When strontium hafnate/bismuth scandate, pseudomorphic on KNbO₃(001) is calculated with a dielectric-dependent hybrid with spin–orbit coupling (remark: this method failed a lab check: barrier for electrons), the electron barrier from the first layer into the second is -1.465 eV.
When Zn₀.₅₆₂₅Cd₀.₄₃₇₅S/ZnS₀.₈₁₂₅Te₀.₁₈₇₅, pseudomorphic on ZnS₀.₈₁₂₅Te₀.₁₈₇₅(001) is calculated with HSE06 with spin–orbit coupling, the electron barrier from the first layer into the second is 0.505 eV, the hole barrier from the first layer into the second is -0.697 eV, the calculated first layer's gap is 2.654 eV and the calculated second layer's gap is 2.461 eV.
When gallium antimonide/In₀.₅₆₂₅Ga₀.₄₃₇₅As₀.₂₅Sb₀.₇₅, pseudomorphic on GaSb(001) is calculated with HSE06 with spin–orbit coupling, the electron barrier from the first layer into the second is -0.389 eV, the hole barrier from the first layer into the second is 0.000 eV, the calculated first layer's gap is 0.589 eV and the calculated second layer's gap is 0.200 eV.
We ran HSE06 with spin–orbit coupling on In0.75Al0.25As/In0.375Al0.625As0.6875Sb0.3125 on GaSb(001) and found that its electron barrier from the first layer into the second is 0.564 eV, its hole barrier from the first layer into the second is -0.119 eV, its calculated first layer's gap is 0.631 eV and its calculated second layer's gap is 1.077 eV.